optB88-vdW//rev-vdW-DF2 gives the reaction Hf(N(CH3)2)3(NH2)(Cp)* + H* → Hf(N(CH3)2)2(NH2)(Cp)* + HN(CH3)2* on Hf/N-terminated HfN(100) (remark: this method puts whole depositions too far uphill) a reaction energy E_rxn, non-interacting separate adsorbates of 0.03 eV. r2SCAN ΔSCF on r2SCAN+rVV10 geometries predicts that a C atom (in C10H9ClHf; bonded to 2 C and Hf, and to 2 W of the surface) of reacted HfCp2Cl2 (split into C10H9ClHf (on W), H (on W) and Cl (on W)) on clean W(110) surface (coverage 0.88 per nm²) (remark: not checked against measurements; other products may be lower) has a core-level C 1s binding-energy shift (relative to C bonded to H, 2 C and Hf in gaseous HfCp2Cl2, after adding the adsorbate-free surface's work function) of -1.39 eV. r2SCAN on HSE06 geometries gives Tc substituting for Ti (Tc(Ti)) in rutile TiO2 (charge -2, spin 3/2, about Cs symmetry, nucleus: Ti with 6 O at 1.87 to 2.02 Å, 3.56 Å from the atom with the most spin) (remark: hardly checked against measurements for such a metal; this charge is never the stable one; much of the isotropic part may be the PAW potential's error; the orbital term is left out, and may be large; in a test radical the isotropic part was over 25% off the all-electron value) an isotropic hyperfine parameter a for ⁴⁷Ti of 0.05 MHz. rev-vdW-DF2//r2SCAN+rVV10 gives the etch step *RuCl3 + *Cl → RuCl4(g) (the Ru is an adatom, and takes Cl from the terrace) on Cl-covered RuAl(110) (1.0 Cl/nm² on the terrace) (1.00 nm² cell) (remark: not checked against measurements; its electronic state is in doubt; r2SCAN+rVV10's magnetism here may be an artefact) a ΔE_reaction (product adsorbed, most stable form found) of -0.42 eV. rev-vdW-DF2 predicts that surface-bound CH2N(CH2)CH2CH2N on aluminum-terminated Ni2Al3(10-11) has a closest C(ads)–Al(surf) contact of 2.05 angstrom, a closest N(ads)–Al(surf) contact of 2.00 angstrom, a longest C-N bond length in the adsorbate of 1.53 angstrom and a d_C–C of the adsorbed species of 1.53 angstrom. DFT-r2SCAN predicts that an O atom (bonded to 1 In, 1 Ga and 1 Zn; to 1 In, 1 Ga and 2 Zn without the defect; 3.40 Å from the defect) at an O vacancy (charge +2; the missing O was bonded to 3 In and 1 Zn; nearest metals Zn at 2.4 Å, In at 2.4 Å, In at 2.5 Å, In at 2.7 Å and In at 2.9 Å) in amorphous In-Ga-Zn oxide (In:Ga:Zn = 1:3:6) (remark: such values missed their lab check; a learned potential made the glass; includes a lasting rearrangement of the glass) has a C_Q (e²qQ/h) of ¹⁷O of 4.87 MHz and a η (EFG) of 0.23. DFT-HSE06 gives threefold-coordinated Si (three Si neighbours) with added SH, close to the interface of HfO2 on Si(001) (0.7 Å into the Si from interface 2, the lower (001) face of Si against HfO2) (remark: one site in one model; the passivant also bonds to other atoms; its depth differs with its charge) a net spin magnetic moment in charge state 0 of 0.00 Bohr magnetons. r2SCAN+rVV10 predicts that the P21/c monoclinic phase of HfO2 with Al dopants on 12.5% of cation sites and W co-dopants on 6.25% (stress-free, one quasi-random Hf26Al4W2O64 cell) has a mean Bader charge on Al atoms of 2.59 e, a mean Bader charge on Hf atoms of 2.72 e, a mean Bader charge on W atoms of 3.12 e and a mean Bader charge on O atoms of -1.37 e. DFT-r2SCAN gives a Zn atom (bonded to 4 O at 1.93 to 2.03 Å) in amorphous In-Zn oxide (In:Zn = 1:2) (defect-free, quenched sample 7) (remark: such values missed their lab check; a learned potential made the glass; the sign means little, as η is near 1) a zinc-67 quadrupolar coupling C_Q of 16.6 MHz and a η (EFG) of 0.94. r2SCAN + one-dimensional multiphonon theory with HSE06 coupling gives the Ba-Ta pair (Ba(Hf)–Ta(Hf)) in monoclinic HfO2 (space group P2_1/c, #14) (net spin 1 μB at charge 0 and 0 μB at charge -1, in a metastable form at charge -1) (remark: one charge is never the lowest (negative U); the host also self-traps holes; from an extrapolated curve; near or past the s-wave limit, so it only shows fast capture; such values missed their lab check badly, and real capture can be far faster) a hole capture cross section by direct multiphonon emission at room temperature for the defect in charge state -1 of 2.4e-14 cm². ωB97X-D3(BJ) gives the transition state of the gas-phase protolysis MoH(NH2)Cp2 + NH3 → Mo(NH2)2Cp2 + H2 (singlet path) a hydrogen–hydrogen separation in the developing bond of 0.99 angstrom and a Mayer BO (H-H, forming) of 0.48. r2SCAN+rVV10 gives Sc,Mo co-doped antipolar orthorhombic Pbca ZrO2 with 12.5% Sc and 6.25% Mo on the cation sites (stress-free, one quasi-random Zr26Sc4Mo2O64 cell) an effective number of nearest neighbors of O of 3.3 and an average bond length of O of 2.122 angstrom. DFT-r2SCAN gives an O atom (bonded to 3 In and 1 Zn; 2.78 Å from the defect) (the higher in shift of 2 such) at an O vacancy (charge 0; the missing O was bonded to 3 In; nearest metals In at 1.5 Å, In at 1.9 Å, In at 2.7 Å, In at 2.8 Å and Zn at 2.9 Å) in amorphous oxide of In and Zn in the atomic ratio 5:1 (remark: not checked against measurements; a learned potential made the glass; with the core hole its sign may differ) an initial-state chemical shift of the O 1s binding energy from its mean in the defect-free film of 0.29 eV and an initial-state contribution to the O 1s binding energy shift, referenced to the same atom with no defect present of 0.26 eV. DFT-r2SCAN predicts that interstitial W at the Frank partial of vacancy type in Si (space group Fd-3m) (Burgers vector 1/3⟨111⟩, line along ⟨110⟩, fault plane (111), core structure: 5/7 ring, with every atom fourfold, one defect per 15.4 Å of line) has a d_min(W–X) in bulk, X = any neighboring atom, charge state 0 of 2.44 angstrom, a Löwdin atomic charge on W in the bulk (q = 0) of 0.04 e and a ΔV_rel (bulk, q = 0) of 2.5 Å^3. DFT-HSE06 predicts that interstitial O atom in the vicinity of the a-ZrO2/a-Al2O3 interface (1.2 Å into the amorphous Al2O3 from interface 2, bonded to 1 Al + 1 O + 1 Zr at charge 0, bonded to 2 Al + 1 Zr at charge -2) (remark: one site in one model; the defect moves or rebonds away from this site; not converged with the cell's size; its depth differs with its charge; this method missed its lab check) has a U_eff (q = -1) of -0.88 eV. DFT-PBEsol gives barium-doped Hf0.5Zr0.5O2 in the polar Pca2_1 phase, Ba on 6.25% of cation sites with compensating V_O on 3.12% of O sites ((111) film at -2% biaxial strain, one quasi-random Hf15Zr15Ba2O62 cell, lowest unconstrained path found for polarization reversal in 32 formula units) (remark: not checked against measurements; the path passes a structure below both polar states) a barrier height for polarization switching of 14.5 meV per formula unit.